We ran r2SCAN on a Zr atom occupying an Ir lattice site in A15 Nb3Ir (1/8 substitution) (remark: doubtful) and found that its substitution energy is 2.84 eV.

When an Au atom occupying an Ag lattice site (site 2 of 3) in tetragonal Ca4MgAg3 (space group P4/mmm, No. 123) (1/12 substitution) is calculated with HSE06, the substitution energy is -0.85 eV.

When a N atom occupying a S lattice site (site 5 of 10) in triclinic Ta2NbMo2S10 (space group P1, No. 1) (1/20 substitution) is calculated with SOGGA (remark: doubtful: it includes the strain energy of another functional's geometry), the substitution energy is 1.29 eV.

When a Sc atom occupying a Ru lattice site in hexagonal Ru2B3 (space group P63/mmc, No. 194) (1/16 substitution) is calculated with BEEF-vdW, the substitution energy is 1.18 eV.

We ran HSE06 on a Zr atom occupying a Ca lattice site in rhombohedral Ca2RhIn3 (space group R-3m, No. 166) (1/8 substitution) (remark: doubtful: it includes the strain energy of another functional's geometry) and found that its substitution energy is 0.77 eV.

When a Cl atom occupying a S lattice site in monoclinic Ta2NbIn2S6 (space group C2, No. 5) (1/18 substitution) is calculated with r2SCAN (remark: doubtful: it includes the strain energy of another functional's geometry), the substitution energy is -0.04 eV.

We ran rVV10 on a Bi atom occupying a Se lattice site (site 1 of 4) in trigonal HfSeTe (space group P3m1, No. 156) (1/16 substitution) and found that its substitution energy is 2.57 eV.

We ran LDA on P substituting for Se (site 4 of 4) in Ga3Se2S (space group P3m1) (1 in 12) (remark: doubtful: it includes the strain energy of another functional's geometry) and found that its substitution energy is 1.52 eV.

We ran GAM on a Ge atom occupying an Al lattice site (next to 6 Al and 6 Ta) in trigonal TiTa5Al2C4 (space group P3m1, No. 156) (1/8 substitution) (remark: doubtful: it includes the strain energy of another functional's geometry) and found that its substitution energy is 0.31 eV.

We ran MACE-MPA-0 (machine-learned potential) on a W atom occupying a Cd lattice site in wurtzite CdS (1/18 substitution) and found that its substitution energy is 3.41 eV.

We ran SOGGA on P substituting for C (next to 3 Ti and 3 W) in Zr2WTi2C5 (space group R3m) (1 in 20) and found that its substitution energy is 0.07 eV.

We ran HSE06 on Ni substituting for Pt (next to 2 Ag and 10 Pt) in Pt13Ag3 (space group P-6m2) (1 in 26) (remark: doubtful: it includes the strain energy of another functional's geometry) and found that its substitution energy is -0.53 eV.

We ran SevenNet-l3i5 (machine-learned potential) on a Li atom occupying an Al lattice site in CaF2-type PtAl2 (1/16 substitution) and found that its substitution energy is 0.62 eV.

We ran HSE06 on a B atom occupying a C lattice site (site 2 of 3) in rhombohedral Ta4TiC5 (space group R-3m, No. 166) (1/20 substitution) and found that its substitution energy is 0.04 eV.

When a Nb atom occupying a Hf lattice site (12-fold site) in trigonal Hf6VAs2 (space group P31m, No. 157) (1/18 substitution) is calculated with HSE06 (remark: doubtful: it includes the strain energy of another functional's geometry), the substitution energy is -0.29 eV.

We ran PBEsol on V substituting for Sn in Ca2SnO4 (space group Pbam) (1 in 4) and found that its substitution energy is -1.62 eV.

When a Hf atom occupying a Ti lattice site in β-Ba2TiO4 (1/4 substitution) is calculated with TM (remark: doubtful: it includes the strain energy of another functional's geometry), the substitution energy is 0.08 eV.

When a Ni atom occupying a Ge lattice site in CaIrO3-type MgGeO3 (1/6 substitution) is calculated with r2SCAN, the substitution energy is 2.74 eV.

We ran TM on a W atom occupying a Ta lattice site in trigonal TaNbMo2C2 (space group P3m1, No. 156) (1/4 substitution) (remark: doubtful: it includes the strain energy of another functional's geometry) and found that its substitution energy is 1.04 eV.

We ran r2SCAN on a Ti atom occupying a Sc lattice site in tetragonal ScMnRh2 (space group P4/mmm, No. 123) (1/8 substitution) and found that its substitution energy is 0.03 eV.

We ran r2SCAN on a Hf atom occupying a Zr lattice site (4-fold site) in tetragonal Zr3Ge2 (space group P4/mbm, No. 127) (1/18 substitution) and found that its substitution energy is 0.17 eV.

When a Hf atom occupying a La lattice site in tetragonal LaZnAl2Si (space group I4mm, No. 107) (1/9 substitution) is calculated with MACE-MPA-0 (machine-learned potential), the substitution energy is 2.13 eV.

We ran HSE06 on a Lu atom occupying a Mn lattice site in L10 MnAl (1/16 substitution) (remark: doubtful: it includes the strain energy of another functional's geometry) and found that its substitution energy is -0.27 eV.

We ran PET-OMat-S (machine-learned potential) on a Zn atom occupying an Al lattice site (site 7 of 8) in monoclinic Al8PAs3Sb4 (space group Pm, No. 6) (1/16 substitution) and found that its substitution energy is 0.53 eV.

When a Cu atom occupying a Ru lattice site in pyrite-type RuO2 (1/8 substitution) is calculated with AM05 (remark: doubtful: it includes the strain energy of another functional's geometry), the substitution energy is 1.76 eV.

We ran PBEsol on a Ru atom occupying an Ir lattice site in ullmannite-type IrSbSe (space group P213, No. 198) (1/8 substitution) and found that its substitution energy is 0.88 eV.

When a Si atom occupying an Al lattice site (site 1 of 3) in trigonal InGa4Al3Se8 (space group P3m1, No. 156) (1/12 substitution) is calculated with HSE06+D3(BJ) (remark: doubtful: it includes the strain energy of another functional's geometry), the substitution energy is 2.39 eV.

We ran BEEF-vdW on O substituting for N (next to 1 Ti and 5 Zr) in Zr3TiN4 (space group I4/mmm) (1 in 16) and found that its substitution energy is -1.68 eV.

We ran PET-OMat-S (machine-learned potential) on Ge substituting for Cr in CrIr3 (space group Pm-3m) (1 in 8) and found that its substitution energy is 0.83 eV.

When Ta substituting for Ti in LiNbO3-type ZnTiO3 (space group R3c) (1 in 14) is calculated with r2SCAN, the substitution energy is 1.46 eV.

When a Hf atom occupying a vanadium lattice site (site 2 of 4) in monoclinic CaV4O10 (space group Pm, No. 6) (1/8 substitution) is calculated with PBEsol (remark: doubtful: the cell isn't fully relaxed), the substitution energy is -1.98 eV.

We ran mBEEF on an Al atom occupying a Sb lattice site (6-fold site) in rhombohedral Sb4Te3 (space group R-3m, No. 166) (1/16 substitution) and found that its substitution energy is -0.54 eV.